| compound | case | theory | remark | result |
|---|---|---|---|---|
| atomic nitrogen adsorbed on rhodium (111) with NH preadsorbed at 7.9 per nm² | periodic surface cell of 1.01 square nanometres | rev-vdW-DF2 | - | q_ads (Bader) -0.68 e; change in surface work function after adsorption 0.20 eV; upper end of the adsorbate's harmonic vibrational spectrum 583 cm⁻¹ |
| CCHC adsorbed on the Ru(0001) surface precovered with 3.9 × 10^14 O atoms/cm² | periodic surface cell of 1.02 square nanometres | rev-vdW-DF2 | - | q_ads (Bader) -0.81 e; change in surface work function after adsorption -0.10 eV; upper end of the adsorbate's harmonic vibrational spectrum 3043 cm⁻¹ |
| HI on partially silylated alpha-cristobalite SiO₂(101) with 2.4 OSiMe3 and 2.4 OH per nm² | coverage 0.61 × 10¹⁴ cm⁻², molecular state | r2SCAN+rVV10 | one of several forms of this termination | adsorbate net charge from Bader analysis 0.03 e; shift in the local vacuum level above the surface upon adsorption 0.09 eV |
| Ta(NMe2)5 adsorbed on Si(100)-(2×1), with one Cl on each dimer atom | coverage 0.85 × 10¹⁴ cm⁻², molecular state | r2SCAN+rVV10 | the gap nearly closes, so it's sensitive to the cell and method | adsorbate net charge from Bader analysis 0.06 e; shift in the local vacuum level above the surface upon adsorption -0.39 eV |
| GeH4 adsorbed on amorphous HfO2 with 6.7 OH per nm² | coverage 0.84 per nm², intact | r2SCAN+rVV10 | one small patch, and a learned potential made the glass | adsorbate net charge from Bader analysis 0.01 e; shift in the local vacuum level above the surface upon adsorption -0.03 eV |
| CH2C(O)CHC(C)O adsorbed on Co(0001) | - | rev-vdW-DF2 | - | q_ads (Bader) -1.78 e; ΔWF on adsorption, 0.85 nm² per adsorbate -0.31 eV; upper end of the adsorbate's harmonic vibrational spectrum 3021 cm⁻¹ |
| MoOBr₂ adsorbed on the Mo(110) surface precovered with 8.9 × 10^14 C atoms/cm² | periodic surface cell of 1.12 square nanometres | rev-vdW-DF2 | the surface itself rearranges; the layer rearranges into a higher form than its reference, and a lower one may exist; an adsorbed state may be short-lived; the layer has a lower arrangement that the search missed; may include a further rebuilding of the surface | q_ads (Bader) -1.00 e; change in surface work function after adsorption -0.02 eV; upper end of the adsorbate's harmonic vibrational spectrum 621 cm⁻¹ |
| CH₃F adsorbed on the hydroxylated α-Al₂O₃ (0001) surface (15.3 bridging OH nm⁻²) | coverage 0.73 × 10¹⁴ cm⁻², molecular state | r2SCAN+rVV10 | - | adsorbate net charge from Bader analysis -0.01 e; shift in the local vacuum level above the surface upon adsorption -0.11 eV |